Computed values

r2SCAN meta-GGA gives the (10-10) surface plane of Hf6Sn2Ge (P-62m) (19.6 Å thick) a work function φ of 4.02 eV. SevenNet-l3i5 (machine-learned potential) gives the (11-20) surface plane of KRhF6 (R-3) (7.5 Å thick) a specific surface energy of 0.09 J/m². r2SCAN meta-GGA predicts that TaW (P4/nmm) has a lattice parameter a of 3.212 Å, a c-axis lattice parameter of 6.552 Å, a crystal density of 17.93 g/cm³, a mean nearest-neighbour (NN) spacing of 2.774 Å and an average distance between Ta and its 14 nearest neighbours of 3.001 Å. SCAN+rVV10 gives CuAgGe2P2S2 (Pm) a mean density of states in a window of roughly ±0.4 eV centred on EF of 0.106 states/eV per atom. r2SCAN meta-GGA predicts that the (11-20) surface plane of Pt2Zn4AlSi (P-6m2) (10.4 Å thick) has a work function φ of 4.77 eV. SG4 predicts that the (10-10) surface of FrRb2Br3 (P-3m1) (8.6 Å film) (remark: doubtful: it includes the strain energy of another functional's geometry) has a specific surface energy of 0.23 J/m². r²SCAN+D3(BJ) gives a vanadium atom occupying a tantalum lattice site in TaWS4 (Pmmn) (on 1 of 4 sublattice sites) a lattice parameter a of 3.229 Å, a b-axis lattice constant of 12.20 Å, a c-axis lattice parameter of 5.608 Å, a ⟨d⟩ from the doped site to its 6 NNs of 2.374 Å and a relative change in volume per atom of -1.460 %. WC predicts that NiAg3In6 (P3m1) has a mean density of states in a window of roughly ±0.4 eV centred on EF of 0.356 states/eV per atom.